{"compound": "Co₂ZrY(110) surface", "space_group": "P4/mmm", "system": "6.8 Å film", "method": "HSE06", "N(E) within ~0.2 eV of EF [states/eV per atom]": 0.494, "spin polarisation near the Fermi level [%]": -4.34}
{"compound": "ordered Hg₀.₄Zn₀.₆Se₀.₂S₀.₆Te₀.₂", "space_group": "Pm", "method": "r2SCAN", "heat of formation [eV/atom]": -0.5}
{"compound": "Al₃Ni₇", "space_group": "C2/m", "system": "Vac_Al⁰ center (next to 2 Al and 10 Ni), 30-atom cell, Ni-rich", "method": "r2SCAN", "defect formation enthalpy ΔHf [eV]": 1.8}
{"compound": "TiTa2VC3", "space_group": "R3m", "system": "neutral V-on-Ta antisite (site 2 of 2), 28-atom cell", "method": "PBEsol", "N(E) within ~0.4 eV of EF [states/eV per atom]": 0.557}
{"compound": "Ti3Ge", "space_group": "Pm-3n", "system": "Ga substituting for Ge, 1 in 8", "method": "HSE06", "N(E) within ~0.4 eV of EF [states/eV per atom]": 1.017}
{"compound": "Ga₆AuRu₅(001) surface", "space_group": "Immm", "system": "6.4 Å film", "method": "HSE06", "remark": "doubtful: it includes the strain energy of another functional's geometry", "specific surface energy [J m-2]": 2.1}
{"compound": "Mg₂TeSO₈", "space_group": "P4̄m2", "method": "r2SCAN", "energy at which optical absorption first reaches 10 per micrometre [eV]": 5.183, "reflectance R at λ = 589 nm [%]": 3.213, "index of refraction at 589 nm": 1.437, "extinction coefficient at 589 nm": 0.000, "index of refraction at 193 nm": 1.371, "extinction coefficient at 193 nm": 0.021}
{"compound": "Sn₄Se₃S₂", "space_group": "Cm", "method": "r2SCAN", "cell volume per atom [Å³/atom]": 26}
{"compound": "M-fergusonite NbLuO₄(110) surface", "system": "14.0 Å film", "method": "sX-LDA", "theoretical lowest direct band-gap energy E_dir [eV]": 5.068}
{"compound": "VMo₃S₄Te₄", "space_group": "Imm2", "system": "Va_Mo⁰ center (4-fold site), 24-atom cell, from the pure elements", "method": "r2SCAN+rVV10", "defect formation enthalpy ΔHf [eV]": 3.8}
{"compound": "NiAu4", "space_group": "I4/m", "system": "(110) surface, 8.9 Å film", "method": "AM05", "theoretical energy gap [eV]": 0.0}
{"compound": "Ca5Sb3", "space_group": "P63/mcm", "system": "Pb substituting for Sb, 1 in 12", "method": "r2SCAN", "N(E) within ~0.4 eV of EF [states/eV per atom]": 0.247}